monoclinic Y4N2Te2S (#12) | r²SCAN | hole effective mass along the b axis 0.16 m_e | mh at 16° to the (001) plane normal 1.1 m_e | valence-band hole effective mass at an angle of 16° to a 1.6 m_e